{"compound": "Sr5Ag2In", "space_group": "Fmmm", "system": "La substituting for Sr (9-fold site), 1 in 20", "method": "hybrid DFT (HSE06)", "density of states within about 0.4 eV of the Fermi energy [states/eV per atom]": 0.673}
{"compound": "tetragonal HfCo₄Ga₃", "space_group": "P4/mmm, #123", "method": "vdW-DF-C09", "density of states within about 0.4 eV of the Fermi energy [states/eV per atom]": 0.662}
{"compound": "orthorhombic HfCuGaAl", "space_group": "Pmmm, #47", "system": "neutral Cu(Al) defect, 32-atom host supercell, chemical potentials taken from the elemental phases", "method": "DFT (r2SCAN)", "energy of formation [eV]": 0.86}
{"compound": "tetragonal ordered Mg₀.₅Zn₀.₅Pd", "space_group": "I4/mmm, #139", "system": "neutral V(Mg) defect, 32-atom supercell", "method": "HISS", "density of states within about 0.4 eV of the Fermi energy [states/eV per atom]": 0.195}
{"compound": "tetragonal MnCoSe₂", "space_group": "P4̄m2, #115", "system": "two-dimensional crystal, 1 ML", "method": "PBEsol+DMFT", "largest paramagnetic-state d-shell local moment at long times [μ_B]": 2.692, "largest instantaneous d-shell magnetic moment [μ_B]": 3.179}
{"compound": "rhombohedral Ti₂PtNiSi₂", "space_group": "R3m, #160", "system": "neutral Pt(Ti) defect (10-fold site), 24-atom host supercell, chemical potentials taken from the elemental phases", "method": "hybrid DFT (HSE06)", "remark": "doubtful: it includes the strain energy of another functional's geometry", "energy of formation [eV]": 3.92}
{"compound": "cubic strontium fluorotitanate", "space_group": "Fm3̄m, #225", "method": "PET-MAD-S 1.6 (machine-learned potential)", "remark": "without LO-TO splitting", "highest optical phonon frequency at Γ [cm⁻¹]": 634}
{"compound": "cubic CsTe₂O₆", "space_group": "Fd3̄m, #227", "system": "neutral Csᵢ defect, 36-atom supercell", "method": "DFT (r2SCAN)", "density of states within about 0.4 eV of the Fermi energy [states/eV per atom]": 0.095}